Simulation summary

[r²SCAN] AuCd-type MoIr, ε_[010] = +2%, uniaxial: DOS near EF (about ±0.2 eV) = 0.665 states/eV per atom, average electron speed at the Fermi level = 5.753 10⁵ m/s, strain energy Es = 9.696 meV/atom, uniaxial tensile stress (negative in compression) = 10.14 GPa
[PW91] dhcp Al (P63/mmc), +2% biaxial strain in the (0001) plane: DOS near EF (about ±0.2 eV) = 0.425 states/eV per atom, average electron speed at the Fermi level = 12.75 10⁵ m/s
[PW91] orthorhombic SnGe (#51), under +0.75% shear between [100] and [010] (remark: doubtful): DOS near EF (about ±0.2 eV) = 0.119 states/eV per atom
[DFT-LDA] rhombohedral ReCl6 (#148), at 6 GPa: DOS near EF (about ±0.2 eV) = 0.693 states/eV per atom, largest single-site spin moment (m_max) = 0.000 μ_B